DFT results

* PdGa2F8 (C2/m), at 4 GPa: hybrid DFT (HSE06) calculated minimum direct band gap 2.826 eV
* TaRhCoZn (F-43m): DFT (PBEsol) (remark: doubtful: the cell is unstable against strain in DFT) single-crystal elastic constant C11 206.3 GPa, single-crystal elastic constant C12 233.7 GPa, single-crystal elastic constant C44 109.0 GPa
* Nb3SnC (Cmcm): DFT (r2SCAN) mean atomic volume 16.3 Å3/atom
* WP4 (C2/c): rMS-RPBEl heat of formation -0.21 eV per atom
* Sc4NiPt2Pd (R-3m): PET-OMat-S (machine-learned potential) mean atomic volume 17.5 Å3/atom
* MgAgAs-type ErNiSb: WC magnetization M 0.94 μB/atom
* tetragonal WO3 (P4/ncc): WC (remark: doubtful: the cell's symmetry or starting geometry may have kept it from a lower structure) conduction-band effective mass 0.22 m₀ [measured: WO3 (P21/c): electron mass = 0.9 m_e (298 K, approximate value)]
* Ga3Al2P4Sb (Imm2), biaxially strained by +4.5% in the (001) plane, cell otherwise fixed: OFR2 conduction-band effective mass 0.10 m₀
* MgHgS2 (Cm): DFT (PBEsol) harmonic average of the effective mass of holes over crystal directions 0.390 m₀
* Pt3PdTe8 (R-3m): DFT (LDA) (remark: doubtful: it includes the strain energy of another functional's geometry) heat of formation -0.34 eV per atom
* C4HN5 (P21/c), +0.8% biaxial strain in the (010) plane: r2SCAN+rVV10 calculated band gap 4.22 eV
* LuPt2Al2 (P4/nmm): SevenNet-0 (machine-learned potential) single-crystal elastic constant C44 13.35 GPa, ν_VRH 0.455